bilayer of WSSe (S-W-Se from the bottom) on WSSe (Se-W-S from the bottom) midway between AbA BcB and AbA CaC stacking, anions in capital letters, lowest plane first, electric field D/ε0 applied along the stacking axis, positive bottom to top, atoms not allowed to move by DFT-LDA (remark: not checked against measurements) -> relative energy with respect to AbA BcB stacking at a field of -2 V/nm 20.14 meV per unit cell, relative energy with respect to AbA BcB stacking at a field of -1 V/nm 19.70 meV per unit cell, relative energy with respect to AbA BcB stacking at a field of -0.4 V/nm 19.43 meV per unit cell, relative energy with respect to AbA BcB stacking at a field of 0 V/nm 19.24 meV per unit cell, relative energy with respect to AbA BcB stacking at a field of 0.4 V/nm 19.05 meV per unit cell, relative energy with respect to AbA BcB stacking at a field of 1 V/nm 18.77 meV per unit cell
stack of two identically oriented MoSe2 monolayers with an interlayer registry halfway between AbA BcB and AbA CaC, anions in capital letters, lowest plane first, electric field D/ε0 applied along the stacking axis, positive bottom to top, atoms not allowed to move by DFT-LDA (remark: not checked against measurements) -> relative energy with respect to AbA BcB stacking at a field of -2 V/nm 21.09 meV per unit cell, relative energy with respect to AbA BcB stacking at a field of -1 V/nm 20.77 meV per unit cell, relative energy with respect to AbA BcB stacking at a field of -0.4 V/nm 20.56 meV per unit cell, relative energy with respect to AbA BcB stacking at a field of 0 V/nm 20.42 meV per unit cell, relative energy with respect to AbA BcB stacking at a field of 0.4 V/nm 20.28 meV per unit cell, relative energy with respect to AbA BcB stacking at a field of 1 V/nm 20.06 meV per unit cell
AbA-CaC stacking configuration of an R-type WS2-on-MoS2 bilayer, ABC notation starting at the bottom, uppercase for anion sites, common lattice imposed by strain, perpendicular applied field D/ε0, negative downward, structure not re-relaxed under the field by rev-vdW-DF2 (remark: not checked against measurements) -> relative energy with respect to AbA BcB stacking at a field of -2 V/nm 0.20 meV per unit cell, relative energy with respect to AbA BcB stacking at a field of -1 V/nm -0.40 meV per unit cell, relative energy with respect to AbA BcB stacking at a field of -0.4 V/nm -0.75 meV per unit cell, relative energy with respect to AbA BcB stacking at a field of 0 V/nm -0.99 meV per unit cell, relative energy with respect to AbA BcB stacking at a field of 0.4 V/nm -1.23 meV per unit cell, relative energy with respect to AbA BcB stacking at a field of 1 V/nm -1.58 meV per unit cell
bilayer of MoSSe (S-Mo-Se from the bottom) on MoSSe (Se-Mo-S from the bottom) midway between AbA BcB and AbA CaC stacking, anions in capital letters, lowest plane first, electric field D/ε0 applied along the stacking axis, positive bottom to top, atoms not allowed to move by DFT-LDA (remark: not checked against measurements) -> relative energy with respect to AbA BcB stacking at a field of -2 V/nm 22.22 meV per unit cell, relative energy with respect to AbA BcB stacking at a field of -1 V/nm 21.76 meV per unit cell, relative energy with respect to AbA BcB stacking at a field of -0.4 V/nm 21.48 meV per unit cell, relative energy with respect to AbA BcB stacking at a field of 0 V/nm 21.28 meV per unit cell, relative energy with respect to AbA BcB stacking at a field of 0.4 V/nm 21.09 meV per unit cell, relative energy with respect to AbA BcB stacking at a field of 1 V/nm 20.78 meV per unit cell